DFT results

We ran DFT (r2SCAN) on V2B in I4/mcm, tetragonal and found that its plasma frequency ω_p is 4.08 eV, its Fermi-surface rms average of v_F is 3.36 ×10⁵ m/s, its ρ·λ is 10.3 ×10⁻¹⁶ Ω m², its smallest principal plasma frequency is 3.40 eV, its maximum plasma frequency is 5.17 eV and its resistivity–mean free path product along the best axis is 6.56 ×10⁻¹⁶ Ω m².